Computed values

| compound | symmetry | method | result |
|---|---|---|---|
| V2Ru3Pt | I41/amd | r²SCAN | CIE 1976 lightness 85; CIELAB a* 2; CIE b* -1; C* 2 |
| Cs<sub>4</sub>CdP<sub>2</sub> | No. 166 | r2SCAN+rVV10 | hole effective mass in the ab plane 1.6 m_e; effective mass of holes in the c direction 1.4 m_e |
| MoCrMn | No. 74 | r²SCAN | mean local plus induced spin moment per Cr atom 0.73 μ_B; mean local plus induced spin moment per Mn atom 2.29 μ_B |
| Zr2GaC | R3m | r²SCAN | CIE 1976 lightness 71; CIELAB a* 2; CIE b* -1; C* 2 |